DFT results

compound, symmetry, case, theory, result
monoclinic SnRhY2, P2_1/m, -, PET-MAD-S 1.6 (machine-learned potential), volume 24.9 Å³/atom
tetragonal hafnium diantimonide, I4/mcm, "Ti_Hf defect, 1 in 8", PBEsol, density of states within about 0.4 eV of the Fermi level 0.330 states/eV per atom
IrCo2Al4, R-3m, "(0001) surface, 6.5 Å film", r2SCAN+rVV10, density of states within about 0.2 eV of the Fermi level 0.627 states/eV per atom
Tl2Pb2Se3, C2/m, -, HSE06, shortest distance between two atoms 2.786 Å